Calculated properties

Formula & Space group & Functional & Minimum Ge–F interatomic distance [Å] & Minimum Sn–F interatomic distance [Å] \\
\hline
Sn6GeF16 & C2/c & r²SCAN+rVV10 & 1.80 & 2.07 \\